Within HSE06, SrGaSnH (P3m1, trigonal) is found to have a formation energy of -0.51 eV per atom.
Within r2SCAN, MnNiSbAs (P3m1) is found to have a formation energy of -0.25 eV per atom.
Within PBEsol, NaBO2 (P21/c) is found to have a formation energy of -2.26 eV per atom. As measured, NaBO2 (R-3c) has a formation enthalpy of -977 kJ/mol (298 K).
Within HSE06, wurtzite InAs (P63mc) is found to have a formation energy of -0.34 eV per atom. Experimentally, InAs (F-43m) has a formation enthalpy of -58.6 kJ/mol (298 K).